Calculated properties

CrWMoO9 (P2/m) / TPSS (remark: doubtful: it includes the strain energy of another functional's geometry) / energy of mixing from W2MoO9 and Cr2MoO9 in the Cmmm structure: 17.88 meV/atom